Simulation summary

| formula | symmetry | functional | mean separation ⟨d⟩ between germanium and its 2 closest neighbors [Å] |
|---|---|---|---|
| ordered Si₀.₅Ge₀.₅PBr | C2, monoclinic | rev-vdW-DF2 | 2.172 |